First-principles data

| Formula | Space group | Functional | Energy of mixing ΔE_mix (reference states: MgZrPdIn and MgZrAuIn, both in space group F-43m) [meV/atom] |
|---|---|---|---|
| Au3In4Mg4PdZr4 | P-43m | r²SCAN | -7.803 |